formula	symmetry	functional	minimum optical phonon frequency ω_min at the Γ point (imaginary modes negative) [1/cm]
Li2TaNbO6	R-3, no. 148	MACE-MPA-0 (machine-learned potential)	-115.8
Si5C4Ge	Cm	PET-OMAD-S (machine-learned potential)	133.9